Computed values

crystal  system  functional  remark  result
amorphous SiO₂ bearing 4.1 OH groups per square nanometer  O atom (in a molecule with no bond to the surface; bonded to H and C; accepting 2 H bonds from O, donating an H bond to O) of intact adsorbed tBuOH, coverage 0.69 per nm²  PBEsol ΔSCF on r²SCAN+rVV10 geometries  its lab check passed, but had no case like this; one small patch, and a learned potential made the glass; the surface is metastable, as it has a lower form  O 1s core ionization energy (relative to the vacuum level of the surface with no adsorbate, calibrated using one experimental peak) 538.74 eV; O 1s BE shift from the substrate signal 0.58 eV
monoclinic HfO₂ with a fluorinated (001) face carrying bridging fluorine at an areal density of 7.6 nm⁻²  O atom (bonded to O and 2 Hf of the surface) of adsorbed atomic O, coverage 0.95 per nm²  r²SCAN ΔSCF on r²SCAN+rVV10 geometries  its lab check passed, but had no case like this; one of several forms of this termination; the surface is metastable, as it has a lower form; less sure, as electrons probably drifted into a level that the hole pulls down  O 1s core ionization energy (relative to the vacuum level of the surface with no adsorbate, calibrated using one experimental peak) 538.25 eV; O 1s BE shift from the substrate signal 1.81 eV; final-state component of the O 1s CLS (referenced to the substrate line) 0.40 eV